With hybrid DFT (HSE06), we obtain for the N(O)–V(Ga) center in β-Ga2O3 (space group C2/m) (on the Ga site with 4 O neighbours at a mean 1.84 Å and the O site with 3 Ga neighbours at a mean 1.87 Å, net spin 1 μB at charge -1 and 0 μB at charge -2, in a metastable form at charge -1) (remark: one charge is never the lowest (negative U); such barriers missed their lab check, and real ones can be far lower) a classical electron trapping barrier from configuration-coordinate potential energy curves, defect charge -1 before capture of 0.01 eV and an electron capture barrier from Marcus theory (initial charge state -1) of 0.02 eV. Calculations on Au on Si's site next to interstitial Na in diamond cubic Si (space group Fd-3m) (net spin 0 μB at charge 0 and 1 μB at charge -1, in a metastable form at charge 0) with HISS (remark: the spin is unsure; a lower electronic state was found; the carrier changes its orbital on the way; such barriers missed their lab check, and real ones can be far lower) yield a classical electron trapping barrier from configuration-coordinate potential energy curves, defect charge 0 before capture of 0.75 eV and an electron capture barrier from Marcus theory (initial charge state 0) of 0.22 eV. Calculations on the Cl(C)–V(Si) center in 4H-SiC (on the hexagonal site of C and the quasi-cubic site of Si, net spin 2 μB at charge +1 and 1 μB at charge 0) with DD-r2SCAN (remark: the spin is unsure; from an extrapolated curve; such barriers missed their lab check, and real ones can be far lower) yield a classical electron trapping barrier from configuration-coordinate potential energy curves, defect charge +1 before capture of 2.12 eV and a height of the crossing point above the initial-state minimum in the configuration coordinate diagram, hole capture at q = 0 of 2.33 eV. With HISS, we obtain for a Se(O) center in bixbyite In2O3 (net spin 1 μB at charge +3 and 0 μB at charge +2, in a metastable form at charge +2) (remark: it has rearranged away from the named sites; one charge is never the lowest (negative U); the host also self-traps holes; such barriers missed their lab check, and real ones can be far lower) a height of the crossing point above the initial-state minimum in the configuration coordinate diagram, hole capture at q = +2 of 0.03 eV and a hole capture barrier from Marcus theory (initial charge state +2) of 0.00 eV. Calculations on a N(O) center in baddeleyite (ZrO2) (on the O site with 3 Zr neighbours at a mean 2.09 Å, net spin 0 μB at charge +3 and 1 μB at charge +2, in a metastable form at charge +2) with DD-r2SCAN (remark: one charge is never the lowest (negative U); the spin is unsure; a lower electronic state was found; the carrier changes its orbital on the way; one vibration describes it poorly; from an extrapolated curve; such barriers missed their lab check, and real ones can be far lower) yield a classical electron trapping barrier from configuration-coordinate potential energy curves, defect charge +3 before capture of 0.00 eV. With DD-r2SCAN, we obtain for an Al(As) center in cubic AlAs (net spin 2 μB at charge +2 and 3 μB at charge +1) (remark: one charge is never the lowest (negative U); such barriers missed their lab check, and real ones can be far lower) a height of the crossing point above the initial-state minimum in the configuration coordinate diagram, hole capture at q = +1 of 0.07 eV. With HISS, we obtain for the Ti(Hf)–N(i) center in baddeleyite-type HfO2 (net spin 0 μB at charge +3 and 1 μB at charge +2, in a metastable form at charge +3) (remark: the host also self-traps holes; such barriers missed their lab check, and real ones can be far lower) a height of the crossing point above the initial-state minimum in the configuration coordinate diagram, hole capture at q = +2 of 0.00 eV and a hole capture barrier from Marcus theory (initial charge state +2) of 0.00 eV. Calculations on the N(O)–Sn(In) center in ZnGaInO4 (space group P2/m) (with its cations ordered, on the In site with 6 O neighbours at a mean 2.19 Å and the O site with 3 In + 1 Zn neighbours at a mean 2.12 Å, net spin 2 μB at charge +2 and 1 μB at charge +1, in a metastable form at charge +1) with hybrid DFT (HSE06) (remark: one charge is never the lowest (negative U); the pair isn't bound at some charges; from an extrapolated curve; such barriers missed their lab check, and real ones can be far lower) yield a classical electron trapping barrier from configuration-coordinate potential energy curves, defect charge +2 before capture of 0.53 eV.